Simulation summary

## rhombohedral AlLa₂O₆Sc (R3̄, no. 148), +1.6% biaxial strain in the (0001) plane
DFT (PBEsol) results
remark: without LO-TO splitting
maximum zone-center phonon frequency (no LO-TO splitting): 691 cm⁻¹

## tetragonal MgS₂Sn (P4mm, no. 99)
rev-vdW-DF2 results
remark: without LO-TO splitting
maximum zone-center phonon frequency (no LO-TO splitting): 366 cm⁻¹